Simulation summary

We ran GGA-PBEsol on Zn₄SSe₂Te (P-4m2) and found that its lowest Γ-point phonon frequency excluding acoustic modes (imaginary reported as negative) is 50.35 cm^-1.
When elpasolite K₂LiAlH₆ (+0.8% isotropic strain within the (001) plane) is calculated with r²SCAN+D3(BJ)-ATM, the lowest Γ-point phonon frequency excluding acoustic modes (imaginary reported as negative) is 156.3 cm^-1, the mean high-frequency relative permittivity is 3.275, the directionally averaged long-wavelength refractive index is 1.810 and the birefringence Δn (n_e − n_o) is -0.007.